| Formula | System | Theory | Density [g/cm³] | Effective polar phonon frequency [cm-1] |
|---|---|---|---|---|
| HfO2 with the monoclinic P21/c structure, Y acceptors on 6.25% of the cation sublattice, O-site vacancies (1.56%) providing charge compensation | clamped to the polar phase's (001) plane at +1% biaxial strain, in its own lowest orientation, one quasi-random Hf30Y2O63 cell | r2SCAN+rVV10 | 9.763 | 333 |